[DFT (r2SCAN)] Y2CBi (R-3m, no. 166): states at Fermi level with spin-orbit coupling = 0.30 per eV per atom
[DFT (r2SCAN)] RhBiSb (rhodium bismuth antimonide) (P21/c, no. 14): states at Fermi level with spin-orbit coupling = 0.32 per eV per atom
[DFT (r2SCAN)] Pt4InB (platinum indium boride) (C2/c, no. 15): states at Fermi level with spin-orbit coupling = 0.37 per eV per atom
[DFT (r2SCAN)] Mg-Pt-Sn compound Mg5Pt6Sn (Cmmm, no. 65): states at Fermi level with spin-orbit coupling = 0.21 per eV per atom
[DFT (r2SCAN)] Sc-Au-Zn compound Sc3AuZn2 (P-3m1, no. 164): states at Fermi level with spin-orbit coupling = 0.62 per eV per atom
[DFT (r2SCAN)] Sr2ScPt4Ge3 (strontium scandium platinum germanide) (P-4m2, no. 115): states at Fermi level with spin-orbit coupling = 0.45 per eV per atom
[DFT (r2SCAN)] BaSrMgTaO6 (F-43m): states at Fermi level with spin-orbit coupling = 0.42 per eV per atom
[DFT (r2SCAN)] Ba2RhAuGe (barium rhodium gold germanide) (P4/nmm, no. 129): states at Fermi level with spin-orbit coupling = 0.69 per eV per atom
[DFT (r2SCAN)] La4AuGeN (Cmcm, no. 63): states at Fermi level with spin-orbit coupling = 0.18 per eV per atom
[DFT (r2SCAN)] Ca-Sc-Au compound Ca2ScAu2 (P4/mbm, no. 127): states at Fermi level with spin-orbit coupling = 0.63 per eV per atom
[DFT (r2SCAN)] Hf2Co2Ag (P4/mbm): states at Fermi level with spin-orbit coupling = 0.67 per eV per atom
[DFT (r2SCAN)] YAu3In (Pmmn): states at Fermi level with spin-orbit coupling = 0.36 per eV per atom
[DFT (r2SCAN)] Ba2Ta5O9 (barium tantalum oxide) (P4/mmm, no. 123): states at Fermi level with spin-orbit coupling = 0.13 per eV per atom
[DFT (r2SCAN)] Ta2NiSi (Amm2): states at Fermi level with spin-orbit coupling = 0.69 per eV per atom, cohesive energy with spin-orbit coupling = 6.58 eV/atom
[DFT (r2SCAN)] Cs7Au4At (Cm, no. 8): states at Fermi level with spin-orbit coupling = 0.74 per eV per atom
[DFT (r2SCAN)] Y-Pd-Pt-In compound YPdPtIn (P-3m1, no. 164): states at Fermi level with spin-orbit coupling = 0.56 per eV per atom
[DFT (r2SCAN)] MgPd4Sb2 (P4/mmm): states at Fermi level with spin-orbit coupling = 0.44 per eV per atom
[DFT (r2SCAN)] Sr-Cu-Au compound Sr8CuAu2 (C2/m, no. 12): states at Fermi level with spin-orbit coupling = 0.85 per eV per atom
[DFT (r2SCAN)] Sc3Ti2TaN6 (scandium titanium tantalum nitride) (C2/m, no. 12): states at Fermi level with spin-orbit coupling = 0.33 per eV per atom, cohesive energy with spin-orbit coupling = 6.76 eV/atom
[DFT (r2SCAN)] Ni-Rh-Pt compound Ni2RhPt (I-4m2, no. 119): states at Fermi level with spin-orbit coupling = 0.92 per eV per atom, cohesive energy with spin-orbit coupling = 4.94 eV/atom
[r²SCAN+rVV10] Rb2U2VSe6 (rubidium uranium vanadium selenide) (C2/m, no. 12): states at Fermi level with spin-orbit coupling = 0.21 per eV per atom
[DFT (r2SCAN)] CaZn2Sn2 (C2/m): states at Fermi level with spin-orbit coupling = 0.09 per eV per atom
[DFT (r2SCAN)] Mg-Pt-In compound MgPt2In4 (R-3m, no. 166): states at Fermi level with spin-orbit coupling = 0.39 per eV per atom
[r²SCAN+rVV10] Rh-Bi compound RhBi4 (P4/nbm, no. 125): states at Fermi level with spin-orbit coupling = 0.41 per eV per atom
[DFT (r2SCAN)] Nb-W-Pt compound Nb6WPt (I4/mmm, no. 139): states at Fermi level with spin-orbit coupling = 0.74 per eV per atom, cohesive energy with spin-orbit coupling = 6.53 eV/atom
[DFT (r2SCAN)] Ta6C5 (tantalum carbide) (P3112, no. 151): states at Fermi level with spin-orbit coupling = 0.26 per eV per atom, cohesive energy with spin-orbit coupling = 8.27 eV/atom
[DFT (r2SCAN)] Y-Ni-Sn compound Y12Ni5Sn (Immm, no. 71): states at Fermi level with spin-orbit coupling = 0.89 per eV per atom
[r²SCAN+rVV10] La3AuTe2 (lanthanum gold telluride) (C2/m, no. 12): states at Fermi level with spin-orbit coupling = 0.88 per eV per atom
[DFT (r2SCAN)] Ni-Zn-Sn compound Ni14ZnSn (P4/mmm, no. 123): states at Fermi level with spin-orbit coupling = 1.08 per eV per atom
[DFT (r2SCAN)] Sr-Pt-Ag-Ga compound Sr2Pt3AgGa4 (P-4m2, no. 115): states at Fermi level with spin-orbit coupling = 0.50 per eV per atom
[DFT (r2SCAN)] Ca-In-Sn compound Ca5In4Sn (P4/mmm, no. 123): states at Fermi level with spin-orbit coupling = 0.42 per eV per atom
[DFT (r2SCAN)] Ba2Au7Sb (barium gold antimonide) (P-4m2, no. 115): states at Fermi level with spin-orbit coupling = 0.31 per eV per atom